Simulation summary

formula  case  functional  remark  Arrhenius activation energy of desorption of the gaseous product (250 °C) [eV]  log10 of the rate constant of desorption of the gaseous product in s⁻¹ (250 °C)
amorphous SiO2 with 4.1×10¹⁴ OH/cm²  reaction O-H* + Hf(OiPr)4 → O-Hf(OiPr)3* + iPrOH (Hf(OiPr)4 = tetraisopropoxohafnium) at a full inhibitor layer of (dimethylamino)trimethylsilane (bound by SiMe3(NMe2) + H* → SiC3H9* + C2H7N; 2.8 per nm²), less one molecule per cell,, 1.45 nm² cell, gas at 10 Pa  transition-state theory on HSE06-D3(BJ)//r2SCAN+rVV10  not checked against measurements; one patch of a glass that a learned potential made; the slab has a lower form; with estimated vibrations  0.88  9.2